Compound	System	Method	Remark	Result
Al(C2H5)I2 adsorbed on an aluminum-terminated γ-TiAl(110) slab	-	rev-vdW-DF2	some starts fell apart, so it may be short-lived	nearest surface Ti distance from adsorbate Al 2.78 Å; nearest-neighbour distance from adsorbate Al to surface Al 2.93 Å; nearest surface Al distance from adsorbate I 2.71 Å; d(Al–C) in the adsorbate 2.00 Å; intramolecular C–C bond length of the adsorbed species 1.53 Å; longest Al-I bond length in the adsorbate 2.93 Å
Al(CH3CH(CH3)O)Cl adspecies on (110)-oriented, aluminum-terminated Al3Ti	-	rev-vdW-DF2	-	nearest surface Ti distance from adsorbate Al 2.63 Å; nearest-neighbour distance from adsorbate Al to surface Al 2.78 Å; nearest surface Al distance from adsorbate O 1.90 Å; intramolecular C–C bond length of the adsorbed species 1.52 Å; d(Al–O) in the adsorbate 1.85 Å; d(C–O) in the adsorbate 1.47 Å
AlMe2(OiPr) adsorbed on bare Ti(0001)	adsorbed as the whole molecule, 0.84 per square nanometre	r2SCAN+rVV10	the slab's magnetism is unchecked; the slab's magnetism is probably much exaggerated; at best metastable, as a reacted form is lower in r2SCAN+rVV10	minimum Al-Ti distance between adsorbate Al and surface Ti 2.62 Å; minimum C-Ti distance between adsorbate C and surface Ti 2.36 Å; minimum O-Ti distance between adsorbate O and surface Ti 2.12 Å; minimum H-Ti distance between adsorbate H and surface Ti 2.03 Å; maximum adsorption-induced Al–O bond length change 0.239 Å; maximum adsorption-induced Al–C bond length change 0.218 Å